Calculated properties

Q: What does r2SCAN ΔSCF on r2SCAN+rVV10 geometries give for a surface Zn atom (bonded to 4 O; 1.3 Å below the adsorbate-free surface's top heavy atom; one of 2 alike) beside the adsorbed product of the step O-SnMe3* + H2O → O-SnMe2(OH)* + CH4 (earlier: SnMe4 binds at O-H and loses Me as CH4) on hydroxylated wurtzite ZnO(0001), with 5.6 bridging OH per nm² (coverage 0.92 per nm²) (remark: its lab check passed, but had no case like this; the slab has an unscreened polarization field; the slab's own field lowers the top's lines by roughly 0.2 eV against the substrate's; its calibration, in a metal, may not carry over; the product may have lower forms)?
A: The core-level Zn 2p3/2 binding energy (from the vacuum level of the adsorbate-free surface, calibrated to one measured line) is 1024.48 eV.

Q: What does transition-state theory with Eckart tunneling on CCSD(T)//ωB97X-D3(BJ) give for the gas-phase protolysis MoO2F2 + H2O2 → MoO2(OOH)F + HF (remark: the same calculation in ωB97M-V missed its lab check on rates; its basis overbinds saddles with such heavy atoms, so the barrier is probably too low)?
A: The log10 of the rate constant in cm³ molecule⁻¹ s⁻¹ (100 °C, high-pressure limit) is -17.2, the log10 of the rate constant in cm³ molecule⁻¹ s⁻¹ (200 °C, high-pressure limit) is -16.6, the log10 of the rate constant in cm³ molecule⁻¹ s⁻¹ (300 °C, high-pressure limit) is -16.2 and the log10 of the rate constant in cm³ molecule⁻¹ s⁻¹ (400 °C, high-pressure limit) is -15.9.